a-InGaZnO4 (cooling rate 270 K/ps), Ga atom (bonded to 4 O; 2.76 Å from the defect) at interstitial H (charge -1; as a hydroxyl; nearest metals Zn at 2.4 Å, Ga at 2.4 Å, Ga at 2.8 Å, Ga at 3.4 Å and Ga at 3.6 Å) by HSE06 on r2SCAN geometries (remark: such values missed their lab check; a learned potential made the glass; metals trap two of the electrons, and in HSE06 such forms are almost never as stable as charge +1; includes a lasting rearrangement of the glass) → ⁷¹Ga quadrupole coupling constant (C_Q) -24.9 MHz